DFT results

r2SCAN with HSE06 band edges run on Ba₄Zr₃O₁₀ in I4/mmm, Oᵢ center, growth conditions most conducive to defect formation (remark: further charges may be stable) finished: formation energy with Fermi level in mid gap = 1.38 eV
r2SCAN+rVV10 run on CuPS3 in R-3 finished: nearest neighbours (P–S) = 2.03 Å, nearest neighbours (Cu–S) = 2.49 Å
r2SCAN with HSE06 band edges run on Zn4P6N12S in I-43m, F on S's site (remark: further charges may be stable) finished: emission width at 300 K (hole capture at charge -1) = 0.70 eV
DFT-r2SCAN run on NiPt₅ in P4/mmm, (100) surface plane, a half-occupied layer of Pt termination above NiPt₂ finished: surface energy = 2.00 J/m²